We ran r2SCAN meta-GGA on an O atom (bonded to 3 In and 1 Zn; 2.57 Å from the defect) at an O vacancy holding two H (charge 0; as two H on metals; the missing O was bonded to 4 In; nearest metals In at 2.1 Å, In at 2.3 Å, In at 2.3 Å, In at 2.5 Å and Zn at 3.5 Å) in underdense amorphous InGaZnO4 of density 5.53 g/cm³ (remark: not checked against measurements; a learned potential made the glass; the structure isn't a minimum in HSE06; with the core hole its sign may differ) and found that its O 1s binding energy shift in the initial-state approximation, relative to the O mean in the pristine film is 0.03 eV and its initial-state ΔBE(O 1s) vs. the same atom without the defect is -0.06 eV. When interstitial C in HfO2 [Pca21] (with the pure elements as reservoirs) is calculated with HSE06 hybrid DFT (remark: a lower state may be missing; not checked against measurements), the defect formation energy E^f for a mid-gap Fermi level is 5.69 eV, the defect charge state q (EF at midgap) is 2 e, the E_form at the VBM (q = +4) is -5.64 eV, the E_form at the VBM (q = +2) is -0.38 eV, the E_form at the VBM (q = +1) is 2.92 eV and the E_form at the VBM (q = 0) is 6.33 eV. We ran r2SCAN on HSE06 geometries on the Zr-O pair (Zr_Si–O_i) in alpha-quartz SiO2 (charge +2, spin 1, about C1 symmetry, nucleus: O with 1 O at 1.22 Å, part of the defect and with the most spin) (remark: in a test radical the isotropic part was over 25% off the all-electron value) and found that its ¹⁷O A_iso is -60.2 MHz and its A_dip(¹⁷O) (A∥ = A_iso + 2A_dip) is 54.2 MHz. We ran rev-vdW-DF2//r2SCAN+rVV10 on the reaction Ru(C6H6)(chd) → RuC12H14(H)* (in which its Ru-C bond parts, with what it took from the surface in brackets; Ru(C6H6)(chd) = (benzene)(1,3-cyclohexadiene)ruthenium) on H-terminated Si(100)-(2×1), one H per surface dimer atom (1.18 nm² surface unit cell) (remark: not checked against measurements) and found that its reaction energy before product desorption, relative to the separated reactants is -0.45 eV.